Calculated properties

With rVV10, we obtain for AcNaSbH (No. 187) a lowest Γ-point phonon frequency excluding acoustic modes (imaginary reported as negative) of 65.27 cm⁻¹. With PET-OMAD-S (machine-learned potential), we obtain for GaZn2Rh6Hf3 (No. 71) (under 5 GPa pressure) a lowest Γ-point phonon frequency excluding acoustic modes (imaginary reported as negative) of 83.68 cm⁻¹. Calculations on ZnMoN2 (P63mc) (+3% biaxial strain in the (10-10) plane) with PET-MAD-S 1.6 (machine-learned potential) yield a lowest Γ-point phonon frequency excluding acoustic modes (imaginary reported as negative) of 64.21 cm⁻¹. With DFT-r2SCAN, we obtain for Hf2N2Se (P63/mmc) a lowest Γ-point phonon frequency excluding acoustic modes (imaginary reported as negative) of 51.52 cm⁻¹. With DFT-HSE06, we obtain for manganese aluminum (No. 63) a lowest Γ-point phonon frequency excluding acoustic modes (imaginary reported as negative) of 90.82 cm⁻¹. Calculations on In5AlAs2Sb4 (P3m1) (-1% biaxial strain in the (0001) plane) with DFT-PBEsol yield a lowest Γ-point phonon frequency excluding acoustic modes (imaginary reported as negative) of 23.00 cm⁻¹. With DFT-r2SCAN, we obtain for In4NAs3 (Amm2) (-1.5% biaxial strain in the (001) plane) a lowest Γ-point phonon frequency excluding acoustic modes (imaginary reported as negative) of 37.57 cm⁻¹. Calculations on Sr2LaNbO6 (I4/m) with r2SCAN+D3(BJ) yield a lowest Γ-point phonon frequency excluding acoustic modes (imaginary reported as negative) of -127.6 cm⁻¹, a mean high-frequency relative permittivity of 4.317, a direction-averaged n(0) of 2.078 and a birefringence (ne − no) of 0.031. Calculations on aluminum niobate (No. 216) with MACE-MPA-0 (machine-learned potential) yield a lowest Γ-point phonon frequency excluding acoustic modes (imaginary reported as negative) of 48.88 cm⁻¹. Calculations on Ti2ZrS4Se2 (P3m1) (+1% biaxial strain in the (0001) plane, other dimensions held) with r2SCAN+D3(BJ) yield a lowest Γ-point phonon frequency excluding acoustic modes (imaginary reported as negative) of 24.82 cm⁻¹. With PET-MAD-S 1.6+D3(BJ) (machine-learned potential), we obtain for Sn3ZrS7Se (No. 156) a lowest Γ-point phonon frequency excluding acoustic modes (imaginary reported as negative) of 19.28 cm⁻¹. Calculations on PbAgP (No. 160) with DFT-HSE06 yield a lowest Γ-point phonon frequency excluding acoustic modes (imaginary reported as negative) of 47.56 cm⁻¹. With r2SCAN+D3(BJ)-ATM, we obtain for Mg5S4Te (I-4m2) a lowest Γ-point phonon frequency excluding acoustic modes (imaginary reported as negative) of 53.29 cm⁻¹, a mean high-frequency relative permittivity of 4.089, a direction-averaged n(0) of 2.022 and a birefringence (ne − no) of -0.004. With DFT-PBEsol, we obtain for ordered In0.125Ga0.375Al0.5N (No. 160) a lowest Γ-point phonon frequency excluding acoustic modes (imaginary reported as negative) of 54.34 cm⁻¹. Calculations on B3As2Bi (No. 156) with DFT-PBEsol yield a lowest Γ-point phonon frequency excluding acoustic modes (imaginary reported as negative) of 76.81 cm⁻¹, a direction-averaged lattice contribution to the thermal conductivity at room temperature of 146.7 W/m-K, a κph(300 K) perpendicular to the c axis of 195.4 W/m-K, a c-axis lattice thermal conductivity at room temperature of 49.21 W/m-K and a directionally averaged lattice thermal conductivity at room temperature without isotope scattering of 150.8 W/m-K. With PET-OMat-S (machine-learned potential), we obtain for Fe6Ta3ZrHf2 (No. 65) a lowest Γ-point phonon frequency excluding acoustic modes (imaginary reported as negative) of 83.81 cm⁻¹.